Calculations on cubic KCaTa2O6 (#225) with HSE06 (remark: doubtful: it includes the strain energy of another functional's geometry) yield a ΔE_f of -2.85 eV/atom.